compound, case, method, remark, energy barrier for migration along [-101] of the pair formed by Mg on an Al site and an Al vacancy [eV], energy barrier for migration along [1-21] of the pair formed by Mg on an Al site and an Al vacancy [eV]
Mg migration along the Ti-terminated Al(111)/TiN(111) coincidence interface, "matched at 13:12 surface cells, rotated by 16.1°, TiN strained by -1.7% and -1.7%", PBEsol, the same calculation in r2SCAN missed its lab check; an idealized interface, 0.72, 0.72